[r²SCAN] Co (cobalt) in Fm-3m, Ti_Co–Ti_Co defect pair, pair distance 4.98 Å, ideal-lattice site distance 4.97 Å, 1 host atom(s) neighbouring both, 108-site cell, FM-aligned moments: local magnetic moment on Ti = 0.73 μB
[r²SCAN] V2AlC (vanadium aluminum carbide) in P6_3/mmc, Ti_i migration: transition-state titanium magnetic moment = 0.38 μB, relaxation volume at the saddle point = 19.7 Å3, d_min(Ti-Al) at the TS = 2.37 Å, d_min(Ti-V) at the TS = 2.46 Å